Computed values

Formula, Space group, Theory, Electron effective mass in the ab plane [mₑ], m_e* along c [mₑ]
BiFS, "P6_3mc, no. 186", r2SCAN, 0.40, 3.9